## amorphous-phase InGaZnO4, reaction In-O + H2O → In-OH + H-O of one molecule with one In-O bond, typical-bond average, N = 3
r2SCAN on r2SCAN+rVV10 geometries results
remark: barely checked against measurements; a learned potential made the glass; probably about 0.2 eV too low, to judge by coupled cluster on molecules; the search is unsure in glasses with a metal; at some sites the attacked bond doesn't fully break; a higher saddle may lie on the way; at some sites a higher saddle may lie on the way
transition-state energy (relative to the free gas and the empty glass): 1.42 eV